| Compound | Symmetry | System | lab value | Method | Remark | Result |
|---|---|---|---|---|---|---|
| omega-phase Nb | - | uniaxial [11̄00] strain of +1.5% | unstrained Nb (Im-3m): density 8.57 g/cm³ (at STP) | DFT (r2SCAN) | - | lattice parameter a 4.931 angstrom; unit-cell parameter c 2.661 angstrom; D_calc 8.353 g cm⁻³; mean nearest-neighbour distance 2.661 angstrom; min. Nb–1NN distance 2.661 angstrom; longest Nb–X distance (X = first-shell neighbor) 3.158 angstrom |
| Zr2VRh | P4/mmm | - | - | DFT (PBEsol) | - | bulk modulus B 156 GPa |
| La4Pd2Zn3Ag3 | Fmm2 | - | - | DFT (PBEsol) | - | formation energy -0.46 eV per atom |
| LiHfIrSn | F4̄3m | - | - | DFT (PBEsol) | doubtful: two programs disagree under PBEsol | m_e* 5.67 m_0 |
| NbVO5 | Pmn21 | +1.6% biaxial strain in the (001) plane | - | DFT (r2SCAN) | without LO-TO splitting | highest phonon wavenumber at q = 0 (without LO–TO splitting) 1001 cm-1 |
| HfZrGe | P4/nmm | - | - | DFT (r2SCAN) | - | wavenumber of the lowest-lying optical phonon at the Brillouin zone centre (negative if imaginary) 100.0 cm-1 |
| BaYF₅ | P4/mmm | under biaxial strain of -0.75% in the (001) plane | - | DFT (PBEsol) | - | calculated minimum direct band gap 6.586 eV |
| CaMgSeS | Amm2 | uniaxial [010] strain of -3.6% | - | rSCAN | - | V/N 23.3 Å³/atom |
| Na₂TlTaSe₄ | I4̄2m | - | - | r2SCAN+D3(BJ)-ATM | - | calculated VBM–CBM gap 2.04 eV |
| CsTl2NbSe4 | I-42m | - | - | DFT (PBEsol) | without LO-TO splitting | highest phonon wavenumber at q = 0 (without LO–TO splitting) 314 cm-1 |
| Ga₄N₃As | P3m1 | - | - | GFN1-xTB (tight binding) | - | wavenumber of the lowest-lying optical phonon at the Brillouin zone centre (negative if imaginary) 39.73 cm-1 |
| NbNi₂ | P6/mmm | - | - | HISS | - | density of electronic states g(E) within roughly 0.2 eV on either side of the Fermi level 0.766 states/eV per atom; average electron speed at the Fermi level 5.310 10⁵ m/s |
| YSbV₂O₈ | I4̄m2 | - | - | DD-r2SCANH+SOC | - | calculated minimum direct band gap 3.965 eV |
| ordered In₀.₅Ga₀.₅Se | Pmn2₁ | - | - | DFT (LDA) | - | V/N 23.0 Å³/atom |
| AgAlS₂ | R3̄m | - | - | r2SCAN+D3(BJ)-ATM | - | total (electronic + ionic) dielectric constant 9.4 |
| LaHfN₂ | R3̄m | - | - | DFT (LDA) | - | V/N 13.7 Å³/atom |
| Au₃Cu₅ | Cmmm | under biaxial strain of +2.4% in the (001) plane | - | DFT (r2SCAN) | - | lattice parameter a 7.654 angstrom; lattice constant b 7.907 angstrom; unit-cell parameter c 3.694 angstrom; D_calc 13.50 g cm⁻³; mean nearest-neighbour distance 2.643 angstrom; min. Cu–1NN distance 2.620 angstrom |
| Y₂Ni₄SnSi₃ | Amm2 | - | - | PET-OMat-S (machine-learned potential) | - | G_VRH 47.13 GPa; VRH Young's modulus 125.4 GPa; Voigt-Reuss-Hill Poisson ratio ν_VRH 0.331; longitudinal wave speed c_L in a polycrystal 5.421 km/s; shear sound speed (polycrystalline) 2.727 km/s; Debye temperature derived from elastic moduli 360.3 K |
| wolframite InTaO₄ | P2/c | - | - | TASK | - | calculated VBM–CBM gap 4.96 eV |
| Ir4In4AlB | C2/m | - | - | hybrid DFT (HSE06) | - | density of electronic states g(E) within roughly 0.4 eV on either side of the Fermi level 0.273 states/eV per atom; G_VRH 68.86 GPa; VRH Young's modulus 181.0 GPa; highest Γ-point phonon frequency of the simulation cell 674.3 cm-1; Voigt-Reuss-Hill Poisson ratio ν_VRH 0.314; longitudinal wave speed c_L in a polycrystal 4.491 km/s |
| GaAl2P3 | P31m | - | - | PET-MAD-S 1.6 (machine-learned potential) | - | orientation-averaged phonon thermal conductivity at 300 K 41.47 W/m-K; phonon thermal conductivity perpendicular to the c-axis at 300 K 43.56 W/m-K; lattice thermal conductivity in the c direction at 300 K 37.30 W/m-K; direction-averaged lattice contribution to the thermal conductivity at 300 K with every element isotopically pure 42.43 W/m-K |
| Nb₃RuCN₂ | Immm | - | - | DFT (PBEsol) | - | density of electronic states g(E) within roughly 0.2 eV on either side of the Fermi level 0.600 states/eV per atom; G_VRH 129.9 GPa; VRH Young's modulus 335.9 GPa; Voigt-Reuss-Hill Poisson ratio ν_VRH 0.293; longitudinal wave speed c_L in a polycrystal 7.150 km/s; shear sound speed (polycrystalline) 3.867 km/s |
| Mo₂Al | I4/mmm | - | - | DFT (r2SCAN) | - | basal-plane ρλ 10.30 10⁻¹⁶ Ω m²; ρλ along the c-axis 7.704 10⁻¹⁶ Ω m² |
| HfZrIn | I4mm | - | - | DFT (PBEsol) | - | formation energy -0.24 eV per atom |
| LiLa₂CuO₂S₂ | P4̄m2 | - | - | MACE-MPA-0 (machine-learned potential) | - | V/N 17.2 Å³/atom |
| YNaOS | R3̄m | - | - | DFT (PBEsol) | without LO-TO splitting | highest phonon wavenumber at q = 0 (without LO–TO splitting) 524 cm-1 |
| In₃Al₂Sb₂As₃ | R3m | uniaxial [11̄00] strain of -2% | - | DFT (PBEsol) | - | strain energy E_s 2.034 meV per atom; uniaxial normal stress (compression negative) -1.284 GPa |
| VW | Cmmm | - | - | SCAN | - | density of electronic states g(E) within roughly 0.2 eV on either side of the Fermi level 0.889 states/eV per atom; average electron speed at the Fermi level 5.079 10⁵ m/s |
| In₂Ga₂S₃Se | Cm | - | - | optB88-vdW | doubtful: it includes the strain energy of another functional's geometry | formation energy -0.67 eV per atom |
| Ga2AlP2Sb | I-4m2 | at 3 GPa | - | DFT (r2SCAN) | - | volume strain ε_V -3.614 % |
| Sr₂RuGa | R3m | under biaxial strain of +1.5% in the (0001) plane | - | hybrid DFT (HSE06) | without LO-TO splitting | highest phonon wavenumber at q = 0 (without LO–TO splitting) 224 cm-1 |
| MgLa2SiO6 | R-3 | - | - | DFT (PBEsol) | - | bulk modulus B 176 GPa |